Simulation summary

formula	symmetry	functional	mean nearest-neighbour (NN) distance of gallium for a coordination number of 4 [Å]	mean nearest-neighbour (NN) distance of gadolinium for a coordination number of 4 [Å]
monoclinic Ga3 Gd1 O6	C2/m	PBEsol	1.940	2.261